Calculated properties

Mg3WN4 (Pmn21), wavelength: 589 by HSE06 with independent particles, at long wavelengths -> long-wavelength refractive index (HSE06-IPA) 2.16, HSE06 independent-particle birefringence in the long-wavelength limit 0.028
GaSiO3 (P-31m, trigonal), wavelength: 150 by HSE06 with independent particles, at long wavelengths -> long-wavelength refractive index (HSE06-IPA) 1.75, HSE06 independent-particle birefringence in the long-wavelength limit 0.028